Relaxed structures from a DFT study of the gas-phase oxidative addition IrH(CO)3 + CH3CH2I → IrH(C2H5)I(CO)3

They can include metastable forms and fragments. Learned potentials proposed many of the starting structures.

A free molecule (5 C, 6 H, 1 I, 1 Ir and 3 O atoms, singlet), relaxed in ωB97X-D3(BJ):
16
pbc="F F F"
Ir -0.639 0.265 -0.704
C 0.515 -0.864 0.727
H 1.018 -1.676 0.182
H -0.193 -1.381 1.392
C 1.524 -0.059 1.542
H 2.069 -0.709 2.247
H 1.035 0.734 2.131
H 2.271 0.432 0.898
C -1.862 0.506 0.78
O -2.533 0.615 1.684
C -1.712 1.273 -2.026
O -2.33 1.844 -2.784
C 0.839 -0.127 -1.895
O 1.732 -0.384 -2.54
H 0.142 1.573 -0.223
I -1.878 -2.042 -1.413

The reactants' complex (5 C, 6 H, 1 I, 1 Ir and 3 O atoms, singlet), relaxed in ωB97X-D3(BJ):
16
pbc="F F F"
Ir 0.449 -1.531 -0.523
C 0.913 -2.894 -1.785
O 1.254 -3.747 -2.467
C -1.428 -2.031 -0.297
O -2.523 -2.316 -0.16
C 0.846 -1.318 1.327
O 1.143 -1.257 2.432
H 2.014 -1.118 -0.703
C -0.85 2.034 0.919
H -0.849 1.012 1.324
H -1.857 2.255 0.533
H -0.637 2.729 1.748
C 0.204 2.193 -0.158
H 1.217 1.976 0.203
H 0.19 3.186 -0.625
I -0.086 0.826 -1.768
